Computed values

We ran r2SCAN on CaZn2GaSi in I-4m2 and found that its density of electronic states g(E) within roughly 0.2 eV on either side of the Fermi level is 0.204 states/eV per atom.
We ran MS-B86bl on the (1 0 0) face of CN5Nb4Ta2 in C2/m, No. 12 (film 11.3 angstroms in thickness) and found that its density of electronic states g(E) within roughly 0.2 eV on either side of the Fermi level is 0.305 states/eV per atom.
When the (11-20) face of CuRh3 in R-3m, No. 166 (film 5.3 angstroms in thickness) is calculated with HSE06, the density of electronic states g(E) within roughly 0.2 eV on either side of the Fermi level is 0.900 states/eV per atom.
We ran HSE06 on the (0 1 0) face of MoPd5 in Cmmm, No. 65 (film 11.6 angstroms in thickness) and found that its density of electronic states g(E) within roughly 0.2 eV on either side of the Fermi level is 0.496 states/eV per atom.
When the (1 1 0) face of Ru2SiTi in Fm-3m, No. 225 (film 18.9 angstroms in thickness) is calculated with LDA, the density of electronic states g(E) within roughly 0.2 eV on either side of the Fermi level is 0.257 states/eV per atom.
We ran PBEsol+D3(BJ) on the (1 0 0) face of plumbic oxide in Pnma, No. 62 (film 16.3 angstroms in thickness) and found that its density of electronic states g(E) within roughly 0.2 eV on either side of the Fermi level is 0.260 states/eV per atom.
We ran vdW-DF-cx on the (1 0 0) face of Al2Ni2Sc in P4/nmm, No. 129 (film 7.6 angstroms in thickness) and found that its density of electronic states g(E) within roughly 0.2 eV on either side of the Fermi level is 0.577 states/eV per atom.
When the (0 1 0) face of C4HfMoTi2 in C2/m, No. 12 (film 6.2 angstroms in thickness) is calculated with HSE06, the density of electronic states g(E) within roughly 0.2 eV on either side of the Fermi level is 0.209 states/eV per atom.